Rb2C6O4Br2·2H2O (P21/c) by r2SCAN+rVV10 -> valence-band separation Ev1 − Ev2 0.00 eV
Ge₂La₄Sn₅ (P2/m) by r2SCAN -> bare Drude plasma energy 3.18 eV, lowest principal unscreened plasma frequency 2.59 eV, lowest plasmon energy 12.98 eV, Q_LSP (−ε′/ε″) at 633 nm 0.14, solar absorptivity of the opaque material 41 %, visible light transmittance of a 10 nm film 26 %
FeS₂ (C2/m) by r2SCAN -> valence-band separation Ev1 − Ev2 0.32 eV
Ga₂Ni₄Sc₃ (C2/m) by r2SCAN -> avg. Bader vol. (Sc) 11.4 Å³, avg. Bader vol. (Ni) 17.4 Å³, avg. Bader vol. (Ga) 17.4 Å³
Sc2Ir5InB2 (P4/mbm) by r2SCAN -> interband contribution to ε2 at 3 eV 14, interband contribution to ε2 at 5 eV 12
CoNd₂O₆Pt (P2₁/c) by r2SCAN+U -> electron occupation of the 5d subshell per neodymium atom 1.2, VBM-referenced center of mass of the occupied Nd 5d partial DOS -3.68 eV, electron occupation of the 3d subshell per cobalt atom 7.2, VBM-referenced center of mass of the occupied Co 3d partial DOS -2.93 eV, electron occupation of the 5d subshell per platinum atom 7.7, VBM-referenced center of mass of the occupied Pt 5d partial DOS -3.77 eV
CrMnV (P4mm) by r2SCAN -> mean net atomic charge of V from Bader analysis 0.56 e, mean net atomic charge of Cr from Bader analysis -0.05 e, mean net atomic charge of Mn from Bader analysis -0.50 e
BiO₈RuSc₂ (Cmmm) by r2SCAN -> magnitude of the Ru spin magnetic moment with spin-orbit coupling 0.56 Bohr magnetons